Simulation summary

Mo2SnC in R3m, no. 160 was studied in MS2, where its theoretical E_gap equals 0.00 eV.
Within r²SCANh, Sr3Hf2S7 in I4/mmm is found to have a theoretical E_gap of 1.38 eV.
V5IrSi2 in P-4m2 was studied in HSE06, where its theoretical E_gap equals 0.00 eV.
Within HSEsol, CdHg3S3Te in R3m, no. 160 is found to have a theoretical E_gap of 0.39 eV.